Computed values

Mg<sub>x</sub>Zn<sub>1−x</sub>O (x = 0.125)/ZnO, strained to ZnO (0001); HSE06 with spin–orbit coupling (remark: this method failed a lab check: barrier for holes); valence-band offset (Mg<sub>0.125</sub>Zn<sub>0.875</sub>O minus ZnO): -0.0928 eV
W3Mn on amorphous HfO2; r2SCAN with HSE06 band edges (remark: a learned potential made the glass; doubtful); p-type SBH: 3.99 eV
Cu(111) (Fm-3m)/CuGaO<sub>2</sub>(01-12) (R-3m) contact; r2SCAN+rVV10 with HSE06 band edges (remark: this method failed a lab check: a barrier's change between two metals on one substrate); n-type SBH: 0.931 eV; p-type SBH: 1.51 eV
CuPd(110) on Sr-ended SrHfO3(101) (orthorhombic perovskite structure); r2SCAN+rVV10; interfacial distance: 2.42 Å
Au/Rh interface; r2SCAN; excess energy per unit interface area: 0.715 J/m²; work of separation W<sub>sep</sub>: 2.43 J/m²
R3m InSe(0001) on F-43m InP(111)B; r2SCAN+rVV10; work of separation: 0.350 J/m²; minimum distance across the interface d<sub>min</sub>: 2.68 Å; interface dipole potential: -0.267 eV
K<sub>2</sub>MgH<sub>4</sub>(001) (I4/mmm) on Si(100) (Fd-3m); r2SCAN+rVV10 with HSE06 band edges; valence-band offset (K<sub>2</sub>MgH<sub>4</sub> minus Si): -3.58 eV; conduction-band offset (K<sub>2</sub>MgH<sub>4</sub> minus Si): -0.0915 eV
BaSiN<sub>2</sub>(010) (Cmce) on Rb<sub>2</sub>PtS<sub>2</sub>(001) (Immm); r2SCAN+rVV10 with HSE06 band edges; valence-band offset (BaSiN<sub>2</sub> minus Rb<sub>2</sub>PtS<sub>2</sub>): 1.19 eV; conduction-band offset (BaSiN<sub>2</sub> minus Rb<sub>2</sub>PtS<sub>2</sub>): 2.92 eV
Pm-3m ScPt3(100) on Fd-3m C(100); r2SCAN+rVV10 with HSE06 band edges (remark: this method failed a lab check: a barrier's change between two metals on one substrate); n-type SBH: 4.33 eV; p-type SBH: 0.974 eV
TaIr<sub>3</sub>(100) (Pm-3m)/GaSe(0001) (P6<sub>3</sub>/mmc) interface; r2SCAN+rVV10; minimum distance across the interface d<sub>min</sub>: 2.48 Å; interface dipole potential: 0.587 eV
Ba3 Hf2 O7 (space group I4/mmm); r2SCAN; E<sub>f</sub>: -3.5 eV/atom
single-layer GeS supported on Cd(0001); r2SCAN+rVV10; unrelaxed separation energy per unit area: 0.497 J/m²; interlayer distance: 3.09 Å; WF of the contact: 3.89 eV; vacuum-level shift ΔE<sub>vac</sub> upon sheet adsorption: 0.111 eV
Pnma Ca3AsN(110) on P63/mmc WSe2(0001); r2SCAN+rVV10 with HSE06 band edges; valence-band offset (Ca<sub>3</sub>AsN minus WSe<sub>2</sub>): 1.07 eV; conduction-band offset (Ca<sub>3</sub>AsN minus WSe<sub>2</sub>): 1.29 eV
P42/nmc ZrO2(101) on P42/mnm MnF2(110); r2SCAN+rVV10 with HSE06 band edges; valence-band offset (ZrO<sub>2</sub> minus MnF<sub>2</sub>): -1.73 eV; conduction-band offset (ZrO<sub>2</sub> minus MnF<sub>2</sub>): -0.855 eV
P-3m1 CaMg2Sb2(0001) on F-43m SiGe(110), fit 2; r2SCAN+rVV10; work of separation: 0.967 J/m²; minimum distance across the interface d<sub>min</sub>: 2.56 Å; interface dipole potential: -1.54 eV
GaN(10-10) (P6<sub>3</sub>mc) on AgTaF<sub>6</sub>(001) (P4<sub>2</sub>/mcm); r2SCAN+rVV10 with HSE06 band edges; valence-band offset (GaN minus AgTaF<sub>6</sub>): 2.38 eV; conduction-band offset (GaN minus AgTaF<sub>6</sub>): 0.379 eV
2D heterostructure PtTe<sub>2</sub>/PtSe<sub>2</sub>; r2SCAN+rVV10 with HSE06 band edges; conduction-band offset (PtTe<sub>2</sub> minus PtSe<sub>2</sub>): 0.0274 eV
W<sub>3</sub>Ta/a-Al<sub>2</sub>O<sub>3</sub>; r2SCAN (remark: a learned potential made the glass; this method failed a lab check: effective work function on HfO₂); EWF: 4.03 eV
P4/nmm Bi2OS2(001) on P63/mmc MoSe2(0001); r2SCAN+rVV10; work of separation: 0.364 J/m²; minimum distance across the interface d<sub>min</sub>: 3.66 Å; interface dipole potential: -0.0123 eV
SrRuO<sub>3</sub>(010) (Pnma)/MgAs<sub>4</sub>(101) (P4<sub>1</sub>2<sub>1</sub>2) interface; r2SCAN+rVV10; minimum distance across the interface d<sub>min</sub>: 2.01 Å; interface dipole potential: 0.176 eV
Ccce AuSn4(010) on Pnma BiF3(010); r2SCAN+rVV10 with HSE06 band edges (remark: this method failed a lab check: a barrier's change between two metals on one substrate); p-type SBH: 4.66 eV
Ta<sub>2</sub>AlC(0001) (P6<sub>3</sub>/mmc)/Ba<sub>2</sub>CaWO<sub>6</sub>(101) (I4/m) contact; r2SCAN+rVV10 with HSE06 band edges (remark: this method failed a lab check: a barrier's change between two metals on one substrate); n-type SBH: 1.11 eV; p-type SBH: 3.14 eV
Al1 Tb3 (space group Pm-3m); r2SCAN (remark: the crystal is unstable); energy liberated by reaction with solid Al: 1.24 eV per Al atom
PtS<sub>2</sub>(0001) (P-3m1) on Sb<sub>2</sub>Te<sub>3</sub>(0001) (R-3m); r2SCAN+rVV10 with HSE06 band edges; valence-band offset (PtS<sub>2</sub> minus Sb<sub>2</sub>Te<sub>3</sub>): -0.775 eV; conduction-band offset (PtS<sub>2</sub> minus Sb<sub>2</sub>Te<sub>3</sub>): 0.214 eV
Zr(10-10) (P6<sub>3</sub>/mmc)/TiSi(210) (Pnma) interface; r2SCAN+rVV10; work of separation: 3.67 J/m²; minimum distance across the interface d<sub>min</sub>: 2.64 Å; work function difference (Zr minus TiSi): -0.801 eV
2D heterostructure WTeSe/GaSe; r2SCAN+rVV10; interface binding energy: 14.7 meV/Å²; interlayer distance: 3.56 Å; interface dipole energy: 0.00970 eV
HfO<sub>2</sub>(101) (P4<sub>2</sub>/nmc)/MoTe<sub>2</sub>(0001) (P6<sub>3</sub>/mmc) interface; r2SCAN+rVV10; work of separation: 0.499 J/m²; minimum distance across the interface d<sub>min</sub>: 3.29 Å; interface dipole potential: 0.559 eV
BN(0001) (P6<sub>3</sub>/mmc)/Sr<sub>3</sub>P<sub>2</sub>O<sub>8</sub>(0001) (R-3m) interface; r2SCAN+rVV10; work of separation: 0.383 J/m²; minimum distance across the interface d<sub>min</sub>: 2.96 Å; interface dipole potential: 0.146 eV
LaRh(010) (Cmcm)/ErAuSn(110) (F-43m) interface; r2SCAN+rVV10 (remark: this method failed a lab check: work of separation); work of separation: 1.78 J/m²
MgBe<sub>2</sub>N<sub>2</sub>(10-11) (P-3m1)/WSe<sub>2</sub>(0001) (P6<sub>3</sub>/mmc) interface, coincidence cell 2; r2SCAN+rVV10; work of separation: 0.413 J/m²; minimum distance across the interface d<sub>min</sub>: 2.75 Å; interface dipole potential: -0.00214 eV
2D heterostructure YOBr/Mo<sub>x</sub>W<sub>1−x</sub>S<sub>2</sub> (x = 0.5); r2SCAN+rVV10; interface binding energy: 13.5 meV/Å²; interlayer distance: 3.46 Å; interface dipole energy: -0.0883 eV
2D heterostructure PdS<sub>2</sub>/MoSeS; r2SCAN+rVV10 with HSE06 band edges; conduction-band offset (PdS<sub>2</sub> minus MoSeS): 0.333 eV